{"compound": "Sr2BN2I", "space_group": "R-3m", "method": "GW (G₀W₀@PBE)", "theoretical band-gap energy [eV]": 3.83}